Computed values

mBEEF run on TaRh2Al in #139 finished: formation energy = -0.89 eV per atom
revTPSS run on Cu2C3S3 in #2 (remark: doubtful: it includes the strain energy of another functional's geometry) finished: formation energy = 0.09 eV per atom
SevenNet-l3i5 (machine-learned potential) run on CdSr4O5 in #12 finished: formation energy = -2.39 eV per atom
PBEsol run on PbSb2O6-type CaSb2O6 in P-31m finished: formation energy = -1.97 eV per atom
HSE06 run on Zr2TiRuN4 in #11 (remark: doubtful: it includes the strain energy of another functional's geometry) finished: formation energy = -1.30 eV per atom
PBEsol run on Ti2MoPd in #225 finished: formation energy = -0.42 eV per atom
optB88-vdW run on Fr9BiSb2 in Immm (remark: doubtful: it includes the strain energy of another functional's geometry) finished: formation energy = -0.38 eV per atom
r²SCAN run on TiSiC2 in #115 finished: formation energy = -0.27 eV per atom
PBEsol run on Hf4AlC2Se in P-6m2 finished: formation energy = -0.99 eV per atom
PET-MAD-S 1.6 (machine-learned potential) run on Ca2Au2Zn in #127 finished: formation energy = -0.65 eV per atom
optB86b-vdW run on BaCaZn in #107 (remark: doubtful: it includes the strain energy of another functional's geometry) finished: formation energy = -0.16 eV per atom
HSE06 run on SrCa5SeTe5 in #8 finished: formation energy = -1.90 eV per atom
HSE06 run on Ba2PtGa in #160 (remark: doubtful: it includes the strain energy of another functional's geometry) finished: formation energy = -0.70 eV per atom
r²SCAN run on In2Ga2B4As5P3 in #1 (remark: doubtful: it includes the strain energy of another functional's geometry) finished: formation energy = -0.11 eV per atom
OFR2 run on Hf3RuCu2 in #123 (remark: doubtful: it includes the strain energy of another functional's geometry) finished: formation energy = -0.33 eV per atom
HSE06 run on Y3AgAl3Ge2 in #189 (remark: doubtful: it includes the strain energy of another functional's geometry) finished: formation energy = -0.70 eV per atom
LDA run on CsKPdH2 in #107 (remark: doubtful: it includes the strain energy of another functional's geometry) finished: formation energy = -0.28 eV per atom
HSE06 run on Gd3Pd3CdSn2 in Amm2 finished: formation energy = -0.94 eV per atom
PET-OMat-S (machine-learned potential) run on In2GaS4 in #11 (remark: doubtful: it includes the strain energy of another functional's geometry) finished: formation energy = -0.49 eV per atom
rVV10 run on NbMo2Se6 in #8 finished: formation energy = -0.66 eV per atom
SevenNet-0 (machine-learned potential) run on Ti3Sn5O16 in #5 finished: formation energy = -2.18 eV per atom
r²SCAN run on Ni9Si2Sb in P4/mmm finished: formation energy = -0.31 eV per atom
PBEsol run on Ni6Zn8Ga in #148 finished: formation energy = -0.16 eV per atom
LDA run on PbSn5Se2S4 in #5 (remark: doubtful: it includes the strain energy of another functional's geometry) finished: formation energy = -0.50 eV per atom